Compound; Space group; System; Theory; Result
Mn₄CuGa₂; I4/mmm; (001)-oriented surface; DFT-r2SCAN; γ_surf 1.49 J/m²
ZnBiSb; P4₁2₁2; -; DFT-r2SCAN; bulk elastic modulus 40 GPa
GaPON₂; C2/m; temperature: 300, grain: 20; DFT-r2SCAN; "r2SCAN-BTE phonon thermal conductivity at 300 K, maximised over all directions 40.40 W/(m·K); isotopically pure average lattice thermal conductivity at 300 K (r2SCAN, BTE) 29.91 W/(m·K); four-phonon contribution to the total scattering rate of heat-carrying phonons at 300 K (BTE, r2SCAN) 5.1 %; phonon mean free path at 50% cumulative lattice thermal conductivity at 300 K (BTE, r2SCAN) 143.2 nm; r2SCAN phonon thermal conductivity in the a direction at 300 K from Boltzmann transport theory 21.78 W/(m·K); b-axis lattice thermal conductivity at 300 K from the Boltzmann transport equation with r2SCAN 40.40 W/(m·K)"
Ra₂PbTiO₆; Amm2; -; DFT-HSE06; theoretical E_gap 1.42 eV
Tl₄PbBi₃; Pmm2; -; DFT-r2SCAN; magnetic moment per atom 0.00 μB/atom
Li₂VHO₂; P-3m1; -; DFT-r2SCAN; "ρ 3.13 g/cm³; energy above the lowest-energy combination of other phases 6 meV/atom; cohesive energy 4.49 eV/atom"
LaVO₄; P2₁/c; -; DFT-r2SCAN; heat of formation -3.29 eV/atom
Ca₂N; Pbcn; -; r2SCAN+rVV10; "ρ 2.51 g/cm³; cohesive energy 3.82 eV/atom; density of states at the Fermi level 0.216 per eV per atom"
Ir2Al3; Immm; -; G0W0@r2SCAN; "G0W0 electron lifetime at 2 eV 10.3 fs; G₀W₀ IMFP for 2 eV electrons 6.4 nm; G₀W₀ IMFP for 5 eV electrons 2.8 nm; hot-hole lifetime at 2 eV (G0W0) 11.8 fs; G0W0 hole inelastic mean free path at 2 eV 4.7 nm"
Si₁₁As₄; P-3m1; -; DFT-HSE06; theoretical E_g (direct) 1.70 eV
TiGeSi; Fdd2; spin-orbit: if heavy; DFT-r2SCAN; "r2SCAN electron-phonon resistivity at 300 K in the lowest-resistivity direction, including any SOC correction 12.30 micro-ohm cm; r2SCAN electrical resistivity anisotropy ratio (max/min, including any SOC correction) 1.14; ρ_ph(77 K) from Ziman's formula (r2SCAN, with any SOC correction) 1.25 micro-ohm cm; (1/ρ)(dρ/dT) of the phonon-limited resistivity at 300 K in r2SCAN with any SOC correction 0.398 % per K; τ_Drude (300 K, r2SCAN, SOC-corrected where applicable) 13.9 fs; bare plasma frequency from the r2SCAN functional, after any correction for spin-orbit effects 5.16 eV"
Mo; Im-3m; -; DFT-r2SCAN; "clean-limit λ_L (r2SCAN, SOC-corrected where applicable) 27 nm; ξ_clean (r²SCAN, incl. spin-orbit coupling correction, if any) 1273 nm; λ⟨ω²⟩ (r2SCAN, with any SOC correction) 245 meV²; logarithmic average phonon frequency ω_log in r2SCAN, including any spin-orbit correction 22.8 meV"
CsCuO₂; Cmcm; temperature: 600, bands: hse06, carriers: holes, doping: 19; strained cells' levels (r2SCAN, without spin-orbit coupling); hole deformation potential Ξ_h 1.1 eV
Ca₂Mg(CO₃)₃; Cc; (010)-oriented surface; DFT-r2SCAN; γ_surf 0.71 J/m²
Rb₂Pd₃Te₄; Fmmm; -; DFT-HSE06; magnetic moment per atom 0.00 μB/atom
A15 Ta₃Ge; Pm-3n; (100)-oriented surface; DFT-r2SCAN; E_vac − E_F 3.95 eV
ScAsSe₂S; P6₃/m; -; DFT-HSE06; theoretical E_gap 1.64 eV
LiY₂AlB₈; Amm2; -; DFT-PBEsol; "ρ 4.17 g/cm³; energy above the lowest-energy combination of other phases 32 meV/atom; density of states at the Fermi level 0.15 per eV per atom"
NaBi4Mg2O4F9; Cc; -; a calculation of effective masses (r2SCAN on HSE06's structure, without spin-orbit coupling); "electron DOS mass 0.74 mₑ; hole DOS mass 6.64 mₑ; average effective mass of holes 9.21 mₑ; minimum energy separation to the next conduction band for states near the CBM 0.12 eV; electron effective mass in the lightest direction 0.43 mₑ; electron effective mass in the heaviest direction 5.66 mₑ"
Al₂₀Si₄P₁₅; Pmma; -; DFT-r2SCAN; "ω_p,mid/ω_p,max (principal values) 0.80; solar absorptance of a flat surface 67 %; visible light transmittance of a film 200 nm thick 0.00 %; Q_LSP (−ε′/ε″) at 555 nm 0.00; optical reflectivity at a wavelength of 555 nm 30 %; variation of reflectance R with polarisation at 555 nm 14 points"
SbTe₂; P2₁/c; -; r2SCAN+rVV10; theoretical E_gap 0.41 eV
ZnCoS2; P-4m2; -; Boltzmann equation in r2SCAN; "r2SCAN BTE coherent share of κ_lat at 300 K 0.68 %; average phonon linewidth-to-frequency ratio at 300 K from the Boltzmann transport equation with r2SCAN 1.28 %"
TiCrTc₂; Fm-3m; -; DFT-r2SCAN; "ρ 8.93 g/cm³; energy above the lowest-energy combination of other phases 88 meV/atom; cohesive energy 5.40 eV/atom; density of states at the Fermi level 0.43 per eV per atom"
Zr13Tc2; I4/m; -; r2SCAN, from the optical spectrum; plasma frequency ω_p of the free electrons 2.46 eV